Simulation summary

| formula | symmetry | theory | mean free path of electrons at 300 K in r2SCAN [nm] |
|---|---|---|---|
| Ti2NH | P3m1, trigonal | phonons alone in r2SCAN, at 300 K | 13.5 |
| SrAu5 | P6/mmm | phonons alone in r2SCAN, at 300 K | 8.9 |